First-principles data

[HSE06 on r2SCAN geometries] a-InGaZnO4 at a low density of 5.24 g/cm³, O atom (bonded to 1 In, 1 Ga and 1 Zn; 2.56 Å from the defect) at an O vacancy holding one H (charge -1; as H on metal; the missing O was bonded to 1 In, 1 Ga and 1 Zn; nearest metals Zn at 1.5 Å, Ga at 1.9 Å, In at 2.2 Å, Zn at 2.7 Å and In at 3.1 Å) (remark: such values missed their lab check; a learned potential made the glass; metals trap two of the electrons, and in HSE06 such forms are almost never as stable as charge +1): quadrupole coupling C_Q of ¹⁷O = 5.64 MHz